First-principles data

wurtzite ZnO [P63mc], Al on Zn's site next to Sn on Zn's site, charge +1, Cs symmetry, local vibrational mode: the 4th highest of 7, mostly of atoms other than the defect's Al
functional: r2SCAN
remark: its lab check passed, but had no case like this; the structure may be metastable in r2SCAN
harmonic vibrational wavenumber: 660 cm^-1

amorphous SiO2 with 4.1 OH per nm², band of the torsion of CH3 bonded to C (one mode per cell) at the reacting site after the step O-H* + SiMe3(NEt2) → O-SiMe2(NEt2)* + CH4, 1.5 nm² cell
functional: r2SCAN+rVV10
remark: such values missed their lab check in r2SCAN+rVV10; one small patch, and a learned potential made the glass; the product may have lower forms; less sure, as it couples to atoms that were held
ω_harm: 307 cm^-1
ν̃_harm with H replaced by ²H: 240 cm^-1

bare Ir(111), band of the rock of CH2 bonded to C and Ir (mixed with the rock of CH3 bonded to C; one mode per cell) at the reacting site before the step Et* + H* → C2H6 (earlier: C2H6 dissociates at a bond to H), 1.0 nm² cell
functional: rev-vdW-DF2
remark: such values missed their lab check in r2SCAN+rVV10
ω_harm: 650 cm^-1

clean Mo(110), band of the antisymmetric stretch of H bonded to Mo and Si (mixed with the symmetric stretch of H bonded to Mo and Si; 2 modes per cell) at the reacting site after the step SiH4 → SiH3* + H*, 1.1 nm² cell
functional: rev-vdW-DF2
remark: such values missed their lab check in r2SCAN+rVV10; the product may have lower forms
intensity-weighted average harmonic wavenumber: 1020 cm^-1